crystal & symmetry & method & remark & cell volume per atom [A^3/atom] \\
\hline
triclinic ordered Hf0.5Ti0.5SiO4 & P1 & PBE & doubtful & 19.6 \\
trigonal ordered Ga0.5Al0.5N & P3m1 & PBE & - & 11.2 \\
monoclinic Lu2LaCs3S6 & C2/m & PBEsol & - & 28.3 \\
orthorhombic Pb4Pd & Ccce & PBEsol & - & 26.9 \\